ordered Ga0.2Al0.8N (Immm, #71), at 3 GPa / PBEsol / mean atomic volume: 8.4 Å³ per atom